{"compound": "4H-SiC", "system": "O–O defect pair (Oᵢ–Oᵢ), most stable geometry for each charge state", "method": "hybrid DFT (HSE06)", "remark": "not checked against measurements", "lowest diagonal component of the elastic dipole tensor in its principal axes, for charge state -2 and a Fermi level at the valence band edge (positive if it swells the crystal) [eV]": 15.9, "second-largest principal value of the elastic dipole tensor Pij at q = -2 with the Fermi level at the valence band edge (positive sign for expansion) [eV]": 17.9, "largest principal value of the elastic dipole tensor in charge state -2 with the Fermi level at the VBM (positive for lattice expansion) [eV]": 41.2}
{"compound": "β-Si₃N₄", "system": "O–vacancy defect pair (ON–VN), in the most stable geometry along its diffusion pathway", "method": "DD-r2SCAN", "remark": "a rival form or path lies close; the pair may not be bound; not checked against measurements", "lowest diagonal component of the elastic dipole tensor in its principal axes, for charge state +2 and a Fermi level at the valence band edge (positive if it swells the crystal) [eV]": -16.5, "second-largest principal value of the elastic dipole tensor Pij at q = +2 with the Fermi level at the valence band edge (positive sign for expansion) [eV]": -4.9, "largest principal value of the elastic dipole tensor in charge state +2 with the Fermi level at the VBM (positive for lattice expansion) [eV]": 8.8}
{"compound": "ferroelectric orthorhombic HfO₂", "system": "F–N defect pair (FO–NO), most stable geometry for each charge state", "method": "DFT (r2SCAN)", "remark": "not checked against measurements", "lowest principal elastic dipole moment at charge 0 (positive sign: defect expands the lattice) [eV]": -1.6, "median of the three elastic dipole tensor eigenvalues for the defect with charge 0 (positive when the crystal tends to expand) [eV]": 5.1, "largest principal value of the elastic dipole tensor in charge state 0 (positive for lattice expansion) [eV]": 6.0}
{"compound": "cubic Y₂O₃", "space_group": "#206", "system": "vacancy–H defect pair (V_Y–Hᵢ), most stable geometry for each charge state", "method": "DFT (r2SCAN)", "remark": "not checked against measurements", "lowest diagonal component of the elastic dipole tensor in its principal axes, for charge state -2 and a Fermi level at the valence band edge (positive if it swells the crystal) [eV]": 1.8, "second-largest principal value of the elastic dipole tensor Pij at q = -2 with the Fermi level at the valence band edge (positive sign for expansion) [eV]": 8.0, "largest principal value of the elastic dipole tensor in charge state -2 with the Fermi level at the VBM (positive for lattice expansion) [eV]": 8.7}